First-principles data

RPBE on r2SCAN geometries predicts that dissolved W in V2N in P-31m (rich limits set by the pure elements or spontaneous vacancies, ignoring other compounds) (remark: the same calculation in r2SCAN missed its lab check; this route is in doubt) has an activation energy for V-vacancy-mediated diffusion at equilibrium under V-rich conditions, referenced to the most stable site of 5.55 eV and an activation energy for V-vacancy-mediated diffusion at equilibrium under N-rich conditions, referenced to the most stable site of 4.28 eV.

PBEsol on r2SCAN geometries gives Cu impurity in vanadium mononitride (VN) in No. 187 (element-rich limits at μ_i = μ_i(pure element) or where a vacancy formation energy reaches zero, other compounds neglected) (remark: the same calculation in r2SCAN missed its lab check; this route is in doubt) an activation energy for V-vacancy-mediated diffusion at equilibrium under V-rich conditions, referenced to the most stable site of 6.87 eV, an activation energy for N-vacancy-mediated diffusion at equilibrium under V-rich conditions, referenced to the most stable site of 4.71 eV, an activation energy for V-vacancy-mediated diffusion at equilibrium under N-rich conditions, referenced to the most stable site of 4.11 eV and an activation energy for N-vacancy-mediated diffusion at equilibrium under N-rich conditions, referenced to the most stable site of 12.98 eV.